{"formula": "amorphous InGaZnO4 of low density (5.53 g/cm³)", "case": "In atom (neighbours O at 2.10, 2.12, 2.14, 2.22, 2.36 and 2.46 Å; nearest metal Zn at 3.07 Å; 3.0 Å from the defect) at an O vacancy (charge +2; the missing O was bonded to 2 In and 1 Ga; nearest metals In at 2.5 Å, Ga at 3.0 Å, In at 3.0 Å, Zn at 3.1 Å and In at 3.3 Å)", "xc": "r2SCAN ΔSCF", "remark": "not checked against measurements; a learned potential made the glass; without the cell's charged background, about 0.2 eV higher per unit of positive charge", "In 3d chemical shift in binding energy, referenced to the average of all In sites in the defect-free film [eV]": 0.16}